{"formula": "α-Si3N4", "case": "Pt_{Si}, at the 6c position, 4 × N at ⟨d⟩ = 1.74 Å", "xc": "HSE06 hybrid DFT", "shortest Pt–N bond length, q = +2 [Å]": 1.83, "displacement of Pt from the lattice site in charge state +2 [Å]": 0.33, "shortest Pt–N bond length, q = +1 [Å]": 1.84, "displacement of Pt from the lattice site in charge state +1 [Å]": 0.35, "shortest Pt–N bond length, q = 0 [Å]": 1.85, "displacement of Pt from the lattice site in charge state 0 [Å]": 0.39}